Calculated properties

the gas-phase dissociative electron attachment e⁻ + HfCl2(NH2) → HfCl2⁻ + NH2 | r2SCAN-D4//ωB97X-D3(BJ) (remark: not checked against measurements) | thermochemical reaction threshold ΔE(0 K) 3.41 eV